Calculated properties

LAK on r2SCAN geometries run on amorphous InGaZnO4 of low density (5.53 g/cm³), In atom (neighbours O at 2.10, 2.12, 2.13 and 2.15 Å; nearest metal Ga at 3.08 Å; 2.22 Å from the defect) at an O vacancy holding one H (charge 0; as H on metal; the missing O was bonded to 2 In and 1 Ga; nearest metals In at 1.9 Å, Ga at 2.0 Å, In at 2.2 Å, Zn at 3.9 Å and Zn at 3.9 Å) (remark: not checked against measurements; a learned potential made the glass; the isotropic part lacks core polarization; this form is never the stable one in HSE06) finished: Fermi contact term for ¹¹⁵In = 1714 MHz, principal value of A(¹¹⁵In) with the smallest magnitude = 1647 MHz, middle eigenvalue of the In-115 hyperfine matrix (ordered by magnitude) = 1652 MHz, principal ¹¹⁵In hyperfine coupling constant of greatest magnitude = 1842 MHz